| compound | symmetry | system | method | remark | result |
|---|---|---|---|---|---|
| Rh<sub>3</sub>PdGa<sub>2</sub> | P-3m1 | - | HSE06 | - | average volume per atom 13.8 Å^3/atom |
| Ta2Nb7 | C2/m | +1% biaxial strain in the (100) plane | HSE12s | - | average DOS within approximately ±0.2 eV of the Fermi level 1.203 states/eV per atom; elastic strain energy 1.947 meV/atom; mean in-plane stress (negative in compression) 1.017 GPa |
| W<sub>2</sub>Mo<sub>4</sub>RuIr | Pmmm | - | r2SCAN | - | average DOS within approximately ±0.2 eV of the Fermi level 1.026 states/eV per atom |
| InTaF6 | R-3m | - | PBEsol | doubtful: two programs disagree under PBEsol | average electron effective mass 1.49 m_0 |
| TaWMo2As4 | Pmm2 | on the lattice of TaWMo2P4 | PBEsol | - | average DOS within approximately ±0.2 eV of the Fermi level 0.440 states/eV per atom |
| Ga<sub>2</sub>SiSe | I-42d | +1% biaxial (100) strain at constant perpendicular cell length | r2SCAN0 | - | theoretical smallest valence-to-conduction band gap at the same k-point 2.557 eV |
| Ti2HfSn | Cmcm | - | HSE06 | - | theoretical VBM–CBM gap 0.00 eV |
| Cs<sub>2</sub>NaGaI<sub>4</sub> | P2/m | - | r2SCAN | - | wavenumber of the lowest-lying optical phonon at the Brillouin zone centre (negative if imaginary) 16.39 cm⁻¹; orientationally averaged electronic relative permittivity ε<sub>r</sub>,∞ 3.453; mean long-wavelength refractive index 1.858 |